Simulation summary

C6Al2Cl10N2S4 in P-1, no. 2 by r²SCAN+D3(BJ) → first-shell N bond distance (max.) 1.339 Å